DFT results

formula; system; theory; remark; activation barrier (from the adsorbed state) [eV]; transition-state energy (relative to the separated reactants) [eV]; reaction energy (from the separated reactants to the adsorbed products) [eV]; reaction energy (from the separated reactants to the separated products) [eV]; desorption energy of the gaseous product [eV]
methylated amorphous SiO2 (a model of SiOCH), with 2.8 Si-CH3 and 1.4 OH per nm²; "reaction C4H12NSi* + H2 → C4H13NSi + H* at a full inhibitor layer of bis(dimethylamino)dimethylsilane (bound by SiMe2(NMe2)2 + H* → SiC4H12N* + C2H7N; 0.7 per nm²), 1.45 nm² cell"; optB88-vdW//r2SCAN+rVV10; "r2SCAN+rVV10 missed its lab check on layers' densities and losses; one patch of a glass that a learned potential made; the slab may have a lower form"; 2.56; 2.48; 1.07; 1.80; 0.73